## hexagonal elemental ruthenium (P63/mmc), freestanding 2.99 nm (0001) film, slab of 14 atomic layers, ordered O adlayer (7.9 atoms/nm²) on the top surface, 300 K, transport along [1-100]
RPBE on rescaled r2SCAN geometries results
remark: not checked against measurements; a slightly lower magnetic state may exist
ballistic conductance per width (Fermi level shifted by -0.2 eV): 50.4 G₀/nm
ballistic conductance per width (Fermi level shifted by -0.1 eV): 50.1 G₀/nm
ballistic conductance per width (Fermi level shifted by +0.1 eV): 51.7 G₀/nm
ballistic conductance per width (Fermi level shifted by +0.2 eV): 52.3 G₀/nm

## elementary step AlHI* → AlI* + H* at the Al/Ir-terminated (110) surface of IrAl
harmonic transition-state theory on RPBE//rev-vdW-DF2 results
remark: a bond is so stretched that an adsorbate may be little more than its pieces
log10 of the forward rate constant in s⁻¹ (200 °C): 12.1
log10 of the forward rate constant in s⁻¹ (300 °C): 12.3
log10 of the forward rate constant in s⁻¹ (400 °C): 12.4

## a free-standing (010) film of 8 cation layers cut from polar orthorhombic (Pca21) HfO2, polar axis c, bare
one-shot HSE06 on r2SCAN+rVV10 orbitals and geometries results
remark: not checked against measurements
surface energy (mean of both faces): 1.93 J/m²
energy relative to the bulk monoclinic (P21/c) phase: 468.9 meV per cation
energy of the crystal that it was cut from relative to the bulk monoclinic (P21/c) phase: 71.9 meV per cation

## amorphous In-Zn oxide (In:Zn = 1:5), O atom (neighbours Zn at 1.91 Å (which has 3 O), Zn at 2.01 Å (3 O), In at 2.18 Å (5 O), In at 2.26 Å (5 O); 2.08 Å from the defect) at an O vacancy holding one H (charge -1; as H on metal; the missing O was bonded to 1 In and 3 Zn; nearest metals Zn at 1.8 Å, Zn at 2.2 Å, In at 2.3 Å, Zn at 2.5 Å and Zn at 3.1 Å)
LAK ΔSCF on r2SCAN geometries results
remark: not checked against measurements; a learned potential made the glass; it may ionize in a larger cell; metals trap two of the electrons, and in HSE06 such forms are almost never as stable as charge +1; without the cell's charged background, about 0.2 eV higher per unit of positive charge
core-level O 1s binding-energy shift (relative to its element's mean in the defect-free film): -0.23 eV

## (001) silicon with HfO2 over an interlayer of SiO2, O vacancy (charge 0; 2.7 Å into the amorphous SiO2 from the SiO2/HfO2 interface nearest the channel's upper face; nearest its centre are Si at 1.3 Å, Si at 1.4 Å and O at 2.2 Å) in a stack
PBEsol on HSE06 geometries results
remark: atoms' shifts narrowly missed their lab check; one small model of the interface
initial-state Si 2p binding-energy shift caused by the defect (one atom 1.3 Å from the defect's centre): -0.08 eV
initial-state Si 2p binding-energy shift caused by the defect (one atom 1.4 Å from the defect's centre): -0.18 eV
initial-state O 1s binding-energy shift caused by the defect (one atom 2.2 Å from the defect's centre): 0.06 eV
initial-state O 1s binding-energy shift caused by the defect (mean over 2 atoms 2.4 Å from the defect's centre): 0.04 eV
initial-state O 1s binding-energy shift caused by the defect (one atom 2.5 Å from the defect's centre): 0.02 eV
initial-state O 1s binding-energy shift caused by the defect (one atom 2.7 Å from the defect's centre, the lower in value of 2 sorts there): -0.10 eV

## the gas-phase dissociative ionization e⁻ + BCl2(NHMe) → BCl2⁺ + NHMe + 2 e⁻
CCSD(T)//ωB97X-D3(BJ) results
remark: not checked against measurements
thermochemical threshold energy at 0 K: 12.95 eV

## polar orthorhombic (Pca21) ZrO2 with Y on 3.12% of the cation sites and Ta on 3.12% of the cation sites, stress-free, one quasi-random Zr30YTaO64 cell, uniform polarization reversal through the tetragonal structure
r2SCAN results
remark: the same calculation in r2SCAN+rVV10 missed its lab check; real films switch at far lower fields
intrinsic coercive field from the path's steepest slope (forward): 9.9 MV/cm
intrinsic coercive field from the path's steepest slope (backward): 9.8 MV/cm

## splitting of a free NbOF molecule into neutral NbO and F fragments
ωB97M-V//ωB97X-D3(BJ) results
remark: not checked against measurements
bond dissociation energy at 0 K: 5.86 eV

## a-InGaZnO4 (cooling rate 270 K/ps), In atom (bonded to 5 O at 2.05 to 2.22 Å), non-defective cell, melt-quench realization 1
LAK on r2SCAN geometries results
remark: such values missed their lab check, which had only other elements; a learned potential made the glass
quadrupole coupling C_Q of ¹¹⁵In: -207 MHz

## wurtzite GaN co-doped with Li (2.08% of cation sites) and Ti (4.17% of cation sites), zero external stress, random alloy modelled by one Ga45Ti2LiN48 SQS
PBEsol results
remark: not checked against measurements
longitudinal sound speed along c at open circuit: 7.79 km/s

## gas-phase reaction Ta(OMe)5 + NH3 → Ta(NH2)(OMe)4 + MeOH
CCSD(T)//PBE0-D3(BJ) results
remark: not checked against measurements
reaction enthalpy at 298 K: 48.6 kJ/mol

## Pca2₁ Hf0.5Zr0.5O2 with 18.8% Yb on cation sites, compensated by vacancies on 4.69% of O sites, zero external stress, random alloy modelled by one Hf13Zr13Yb6O61 SQS
r2SCAN+rVV10 results
remark: the polar phase is strongly distorted
volume per cation site: 34.13 Å³
mean polar displacement of the anions from their fluorite sites: 0.189 Å

## amorphous Si3N4, surface groups: 4.3 NH2/nm² + 4.3 NH/nm², reaction N-H* + Ru(tmm)(CO)3 → N-Ru(CO)3(tmm·H)* (Ru(tmm)(CO)3 = tricarbonyl(trimethylenemethane)ruthenium) at a full inhibitor layer of benzenethiol (bound by PhSH + NH2* → C6H5S* + NH3; 3.4 per nm²), less one molecule per cell,, in-plane cell area 1.16 nm², pressure of the gas 10 Pa
transition-state theory on r2SCAN+rVV10 results
remark: not checked against measurements; its edge-sharing tetrahedra may be unusually reactive; one patch of a glass that a learned potential made; the slab has a lower form; with estimated vibrations
Arrhenius activation energy of the reaction from the adsorbed state (250 °C): 1.38 eV
log10 of the prefactor of the reaction from the adsorbed state in s⁻¹ (250 °C): 13.2
log10 of the rate constant of the reaction from the adsorbed state in s⁻¹ (250 °C): -0.2
log10 of the reverse rate constant in s⁻¹ (250 °C): 5.6
log10 of the forward rate per site in s⁻¹, ignoring the reverse reaction (250 °C): -9.6

## the gas-phase dissociation CuCp(N2)⁺ → CuCp⁺ + N2
ωB97M-V//ωB97X-D3(BJ) results
remark: not checked against measurements; a structure keeps a stray imaginary mode
dissociation energy at 0 K: 0.93 eV

## amorphous mixed oxide of indium, gallium and zinc in the atomic proportions 4:1:1, Zn atom (bonded to 4 O; to 5 O without the defect; 1.90 Å from the defect) at an O vacancy (charge 0; the missing O was bonded to 3 In and 1 Zn; nearest metals Zn at 1.9 Å, In at 2.0 Å, In at 2.1 Å, In at 2.3 Å and In at 3.7 Å)
HSE06 on r2SCAN geometries results
remark: such values missed their lab check; a learned potential made the glass; it may ionize in a larger cell; the sign means little, as η is near 1
quadrupole coupling C_Q of ⁶⁷Zn: 24.8 MHz

## single Co adatom on clean Si(100)-p(2×2) with buckled dimers
r2SCAN+rVV10 results
remark: this method missed its lab check on metal adatoms; probably depends on the cell's size; one such structure, met by chance
adsorption energy from the free atom, once it has entered or rearranged the surface: -5.294 eV